DFT results

With HSE, we obtain for the (100) ZrSi2-type HfGe2 surface (9.5 Å film) (remark: doubtful: it includes the strain energy of another functional's geometry) a surface energy of 1.8 J/m2.
With vdW-DF-cx, we obtain for the (110) intermetallic CaPtAl4 surface (Cmcm, #63) (4.0 Å film) (remark: doubtful: it includes the strain energy of another functional's geometry) a surface energy of 1.4 J/m2.
Calculations on the (010) WCs2O2F4 surface (C2/m, #12) (6.1 Å film) with HSE yield a surface energy of 0.2 J/m2.
With PBEsol+D3(BJ), we obtain for the (100) intermetallic BaZnIn3 surface (I4mm, #107) (4.7 Å film) (remark: doubtful: it includes the strain energy of another functional's geometry) a surface energy of 1.0 J/m2.
Calculations on the (100) facet of Ca2SnO4 (calcium tin oxide) (Pbam, #55) (14.3 Å film) with optB88-vdW (remark: doubtful: it includes the strain energy of another functional's geometry) yield a surface energy of 1.9 J/m2.
Calculations on the (10-10) surface of TaMo7 (R-3m) (3.9 Å film) with HSE12s (remark: doubtful: it includes the strain energy of another functional's geometry) yield a surface energy of 3.3 J/m2.
With LDA, we obtain for the (100) intermetallic LaAg2Zn2 surface (I4/mmm, #139) (4.3 Å film) (remark: doubtful: it includes the strain energy of another functional's geometry) a surface energy of 1.1 J/m2.
Calculations on the (100) facet of Zr2FeSi2 (zirconium iron silicide) (P4/mbm, #127) (9.2 Å film) with PET-OMat-S (machine-learned potential) yield a surface energy of 2.1 J/m2.
With GGA-PBEsol, we obtain for the (11-20) intermetallic SrMgPd2 surface (R-3m, #166) (6.8 Å film) a surface energy of 1.0 J/m2.
Calculations on the (010) facet of Cs2AuCuSe2 (cesium gold copper selenide) (C2/m, #12) (10.8 Å film) with HSE yield a surface energy of 0.2 J/m2.
Calculations on the (110) surface of Ag2Cu7 (Immm) (6.3 Å film) with MACE-MPA-0 (machine-learned potential) yield a surface energy of 1.0 J/m2.
Calculations on the (100) surface of SrSnS2 (P21/m) (8.4 Å film) with r²SCAN yield a surface energy of 0.4 J/m2.